DFT results

h-BN (space group P63/mmc), Al on B's site next to N on B's site, at the measured lattice, charge 0
functional: r²SCAN
remark: such values missed their lab check, which had only other elements
B 1s core-electron binding energy shift ΔCEBE referenced to defect-free bulk (initial-state model, mean of 2 atoms at a distance of 2.2 Å from the defect centre): -0.15 eV
B 1s core-electron binding energy shift ΔCEBE referenced to defect-free bulk (initial-state model, mean of 2 atoms at a distance of 3.3 Å from the defect centre): 0.06 eV
B 1s core-electron binding energy shift ΔCEBE referenced to defect-free bulk (initial-state model, mean of 2 atoms at a distance of 3.4 Å from the defect centre): -0.34 eV
initial-state shift in B 1s core-electron binding energy (ΔCEBE) from its perfect-crystal value, for a single atom 3.6 Å from the defect center: 0.76 eV
initial-state shift in B 1s core-electron binding energy (ΔCEBE) from its perfect-crystal value, for a single atom 3.7 Å from the defect center: -0.06 eV
initial-state shift in B 1s core-electron binding energy (ΔCEBE) from its perfect-crystal value, for a single atom 3.8 Å from the defect center: -0.31 eV

cubic BAs (space group F-43m), Si-Si pair (Si_As–Si_B), in the q = 0 charge state
functional: r²SCAN
remark: such values missed their lab check, which had only other elements; one k-point can split like atoms by about 0.3 eV
B 1s core-electron binding energy shift ΔCEBE referenced to defect-free bulk (initial-state model, mean of 3 atoms at a distance of 2.5 Å from the defect centre): -0.70 eV